Calculated properties

YSc3In2N6 [C2], neutral Sc vacancy (site 3 of 3), 36-atom cell | BLYP (remark: doubtful: the moment doesn't fit the electron count, so bands are partly filled on this k-mesh) | total spin moment m<sub>s</sub> of the cell: 1.185 Bohr magnetons | maximum local spin moment: 0.164 Bohr magnetons
SrCoAsO<sub>6</sub> [P312], neutral Co self-interstitial, cell size N<sub>atoms</sub> = 27 | GGA-PBEsol | total spin moment m<sub>s</sub> of the cell: 3 Bohr magnetons | maximum local spin moment: 0.651 Bohr magnetons
Sr<sub>2</sub>RuFeO<sub>6</sub> [C2/m], neutral Ru-site vacancy, cell size N<sub>atoms</sub> = 40 | GAM | total spin moment m<sub>s</sub> of the cell: 23.9 Bohr magnetons | maximum local spin moment: 3.248 Bohr magnetons
Ac2CoSnO6 [C2/m], neutral Co-on-Ac antisite, 30-atom cell | r²SCAN+rVV10 (remark: not the ground state) | total spin moment m<sub>s</sub> of the cell: 13 Bohr magnetons | maximum local spin moment: 2.785 Bohr magnetons
YScN2 [Pmm2], neutral Sc vacancy (site 2 of 4), 32-atom cell | mBEEF (remark: doubtful: the moment doesn't fit the electron count, so bands are partly filled on this k-mesh) | total spin moment m<sub>s</sub> of the cell: 2.315 Bohr magnetons | maximum local spin moment: 0.295 Bohr magnetons
ordered HfS<sub>1.25</sub>Se<sub>0.75</sub> [P3m1], Nb dopant on a Hf site (site 2 of 4), 1 out of 12 | r²SCAN+rVV10 | total spin moment m<sub>s</sub> of the cell: 1 Bohr magnetons | maximum local spin moment: 0.597 Bohr magnetons
LiTaO3 [P-1], F substituting for O (site 2 of 3), 1 in 18 | DFT-LDA | total spin moment m<sub>s</sub> of the cell: 0.999 Bohr magnetons | maximum local spin moment: 0.309 Bohr magnetons
ZnMoO4 [P2/c], V substituting for Zn, 1 in 4 | BEEF-vdW | total spin moment m<sub>s</sub> of the cell: 3 Bohr magnetons | maximum local spin moment: 2.017 Bohr magnetons